Formula & Space group & System & Theory & Softest optical mode frequency at q = 0 (negative if unstable) [cm⁻¹] \\
\hline
trigonal Ca$_2$AsF & P$\bar{3}$m1 & - & PET-MAD-S 1.6 (machine-learned potential) & -151.1 \\
tetragonal KBiHf$_2$S$_6$ & P4/mmm & - & MACE-MPA-0 (machine-learned potential) & -110.6 \\
orthorhombic Si$_5$C$_3$Ge$_2$ & Imm2 & - & PET-MAD-S 1.6 (machine-learned potential) & -473.8 \\
SnSi3Ge4 & I-42m & +2.4% shear strain between [001] and [110] & SevenNet-0 (machine-learned potential) & 85.23 \\
AgCu3Co2Sn2 & R3m & - & MACE-MPA-0 (machine-learned potential) & 14.27 \\
TiMoC & P3m1 & - & SevenNet-0 (machine-learned potential) & 210.2 \\
orthorhombic SnPbGe$_2$ & Pmm2 & - & PET-OMAD-S (machine-learned potential) & 33.92 \\
SnSi9 & I-4m2 & +0.5% uniaxial strain along [001] & GFN1-xTB (tight binding) & 54.64 \\